{"compound": "bare MgO(100)", "system": "ordered monolayer of the alcohol C4H10O (R-OH → RO* + H*, R = butyl, H* on a surface anion), 4.55 molecules per nm², 2 per cell", "method": "rev-vdW-DF2", "remark": "this kind of calculation missed its lab check; protons moved, so the layer isn't quite the equation's product", "monolayer thickness (from the uncoated surface's top atom to the molecules', not counting H) [Å]": 6.1}
{"compound": "pristine (0001) surface of hexagonal La2O3", "system": "ordered monolayer of the thiol C6H6S (R-SH → RS* + H*, R = phenyl, H* on a surface anion), packing density 3.74 molecules/nm², 2 per supercell", "method": "rev-vdW-DF2", "remark": "this kind of calculation missed its lab check; includes a rearrangement of the surface", "monolayer thickness (from the uncoated surface's top atom to the molecules', not counting H) [Å]": 5.6}
{"compound": "bare Ag(111)", "system": "ordered monolayer of the carboxylic acid C13H23F3O2 (R-COOH → RCOO* + ½ H2, R = 12,12,12-trifluorododecyl), 4.63 molecules per nm², 1 per cell", "method": "rev-vdW-DF2", "remark": "this kind of calculation missed its lab check", "monolayer thickness (from the uncoated surface's top atom to the molecules', not counting H) [Å]": 16.1}
{"compound": "Al2O3(1-102) (α phase, clean surface)", "system": "ordered monolayer of the carboxylic acid C19H38O2 (R-COOH → RCOO* + H*, R = octadecyl, H* on a surface anion), packing density 4.11 molecules/nm², 1 per supercell", "method": "rev-vdW-DF2", "remark": "this kind of calculation missed its lab check", "monolayer thickness (from the uncoated surface's top atom to the molecules', not counting H) [Å]": 17.7}
{"compound": "clean Rh(111) single-crystal surface", "system": "ordered monolayer of the phosphonic acid C18H39O3P (R-PO(OH)2 → RPO3H* + ½ H2, R = octadecyl), packing density 4.02 molecules/nm², 1 per supercell", "method": "rev-vdW-DF2", "remark": "this kind of calculation missed its lab check", "monolayer thickness (from the uncoated surface's top atom to the molecules', not counting H) [Å]": 19.2}
{"compound": "clean rutile SnO2(110)", "system": "ordered monolayer of the amine C18H39N (R-NH2 → RNH2*, R = octadecyl), packing density 3.11 molecules/nm², 2 per supercell", "method": "rev-vdW-DF2", "remark": "this kind of calculation missed its lab check; sensitive to the slab's thickness", "monolayer thickness (from the uncoated surface's top atom to the molecules', not counting H) [Å]": 12.8}
{"compound": "bare Cu(110)", "system": "ordered monolayer of the carboxylic acid C13H26O2 (R-COOH → RCOO* + ½ H2, R = dodecyl), 3.72 molecules per nm², 1 per cell", "method": "rev-vdW-DF2", "remark": "this kind of calculation missed its lab check", "monolayer thickness (from the uncoated surface's top atom to the molecules', not counting H) [Å]": 12.8}
{"compound": "bare Ir(111)", "system": "ordered monolayer of the sulfonic acid C8H18O3S (R-SO3H → RSO3* + ½ H2, R = octyl), 3.93 molecules per nm², 1 per cell", "method": "rev-vdW-DF2", "remark": "this kind of calculation missed its lab check", "monolayer thickness (from the uncoated surface's top atom to the molecules', not counting H) [Å]": 10.4}
{"compound": "clean rutile TiO2(110)", "system": "ordered monolayer of the phosphonic acid C11H26NO3P (R-PO(OH)2 → RPO3H* + H*, R = 11-aminoundecyl, H* on a surface anion), packing density 2.61 molecules/nm², 1 per supercell", "method": "rev-vdW-DF2", "remark": "this kind of calculation missed its lab check; sensitive to the slab's thickness", "monolayer thickness (from the uncoated surface's top atom to the molecules', not counting H) [Å]": 8.9}
{"compound": "bare TiC(100)", "system": "ordered monolayer of the carboxylic acid C9H18O2 (R-COOH → RCOO* + ½ H2, R = octyl), 3.57 molecules per nm², 1 per cell", "method": "rev-vdW-DF2", "remark": "this kind of calculation missed its lab check", "monolayer thickness (from the uncoated surface's top atom to the molecules', not counting H) [Å]": 9.3}
{"compound": "bare WC(0001), ending in W", "system": "ordered monolayer of the thiol C6H6S (R-SH → RS* + ½ H2, R = phenyl), packing density 3.42 molecules/nm², 1 per supercell", "method": "rev-vdW-DF2", "remark": "this kind of calculation missed its lab check; a ring has leant over, and binds through its carbons", "monolayer thickness (from the uncoated surface's top atom to the molecules', not counting H) [Å]": 4.1}
{"compound": "clean wurtzite ZnO(10-10)", "system": "ordered monolayer of the amine C18H39N (R-NH2 → RNH2*, R = octadecyl), packing density 3.98 molecules/nm², 2 per supercell", "method": "rev-vdW-DF2", "remark": "this kind of calculation missed its lab check", "monolayer thickness (from the uncoated surface's top atom to the molecules', not counting H) [Å]": 17.2}